Computed values

When Bi3Sb (space group R3m, no. 160) is calculated with r2SCAN+D4, the shear modulus of elasticity is 17 GPa and the Young's modulus of elasticity is 45 GPa.